When substitutional W on the vanadium site (W(V)) in N4Nb2TaV (P-6m2, hexagonal) (1 out of 4) is calculated with DFT-r2SCAN, the lattice parameter a is 2.909 Å, the unit-cell parameter c is 11.33 Å, the avg. dopant–NN distance (6 neighbors) is 2.134 Å and the relative variation of the volume per atom is 0.806 %. When a neutral Lu vacancy in LuAg4 (C2/m) (30-atom cell, Ag-rich) is calculated with BEEF-vdW (remark: doubtful: it includes the strain energy of another functional's geometry), the ΔE_f is 0.8 eV.